Simulation summary

- amorphous Al–Ba–O–N (29.3 at.% Al, 18 at.% Ba, 34.3 at.% O and 18.5 at.% N): r2SCAN with HSE06's shift (remark: a learned potential made the glass) calculated Eg (Tauc) 3.591 eV, RI at 633 nm 1.920
- melt-quenched amorphous 57.9Ta2O5·34.7SiO2·7.4La2O3: r2SCAN with HSE06's shift (remark: a learned potential made the glass) calculated Eg (Tauc) 4.901 eV, RI at 633 nm 1.966